TiTa7Al2C6 [P3m1], -1.5% biaxial strain in the (0001) plane, other dimensions held
functional: DFT-r2SCAN
near-Fermi-level density of states (DOS, window half-width ≈ 0.4 eV): 0.241 states/eV per atom
energy difference ΔE with respect to the unstrained lattice: 11.39 meV per atom
avg. in-plane stress (+ = tension): -9.762 GPa

Hf$_2$ZrCN$_2$ [No. 5], +1.2% biaxial strain in the (001) plane
functional: DFT-PBE
near-Fermi-level density of states (DOS, window half-width ≈ 0.4 eV): 0.273 states/eV per atom
energy difference ΔE with respect to the unstrained lattice: 5.368 meV per atom
avg. in-plane stress (+ = tension): 5.895 GPa

ordered PtS$_{0.5}$Se$_{1.5}$ [No. 11], -1% uniaxial strain along [001]
functional: PBE+D3(BJ)
near-Fermi-level density of states (DOS, window half-width ≈ 0.4 eV): 0.220 states/eV per atom
energy difference ΔE with respect to the unstrained lattice: 0.822 meV per atom
uniaxial stress (+ tensile, − compressive): -1.342 GPa

PbAs$_2$Sb$_2$O$_9$ [No. 139]
functional: r²SCAN+rVV10
remark: doubtful
near-Fermi-level density of states (DOS, window half-width ≈ 0.4 eV): 0.088 states/eV per atom

Al2B4N3Sb3 [Amm2]
functional: LAK
near-Fermi-level density of states (DOS, window half-width ≈ 0.4 eV): 0.179 states/eV per atom

Hf$_5$Ge$_3$ [No. 193]
functional: DFT-r2SCAN
near-Fermi-level density of states (DOS, window half-width ≈ 0.4 eV): 0.451 states/eV per atom

In2GaBi3 [C222], +1.6% biaxial strain in the (100) plane, other dimensions held
functional: PBE+D3(BJ)
near-Fermi-level density of states (DOS, window half-width ≈ 0.4 eV): 0.373 states/eV per atom

MnNi$_3$O$_4$ [No. 10], +2% biaxial strain in the (001) plane
functional: DFT-PBEsol
near-Fermi-level density of states (DOS, window half-width ≈ 0.4 eV): 0.416 states/eV per atom
energy difference ΔE with respect to the unstrained lattice: 6.920 meV per atom
avg. in-plane stress (+ = tension): 5.920 GPa

TiNb$_5$C$_3$N$_3$ [No. 8]
functional: DFT-PBE
near-Fermi-level density of states (DOS, window half-width ≈ 0.4 eV): 0.395 states/eV per atom

W2MoReS8 [P3m1], at 8 GPa
functional: GFN1-xTB (tight binding)
near-Fermi-level density of states (DOS, window half-width ≈ 0.4 eV): 0.245 states/eV per atom

In2Sc4N3Sb3 [P3m1], on the lattice of In2Al4N3Sb3
functional: rVV10
near-Fermi-level density of states (DOS, window half-width ≈ 0.4 eV): 0.401 states/eV per atom

ZrMoCS [No. 187], -0.5% biaxial strain in the (0001) plane
functional: AM05
near-Fermi-level density of states (DOS, window half-width ≈ 0.4 eV): 0.525 states/eV per atom